At the HSE06 hybrid DFT level, Li₂Ba₂AsBi [Amm2] shows an energy relative to the P-6m2 order of -0.858 meV/atom. At the RPA@r²SCAN level, BiIn₂Ni₃ [P6/mmm] (P6/mmm order with 67% unlike pairs) (remark: doubtful: a label or description may not fit the structure that was computed) shows an energy relative to the P-6m2 order of 38.70 meV/atom.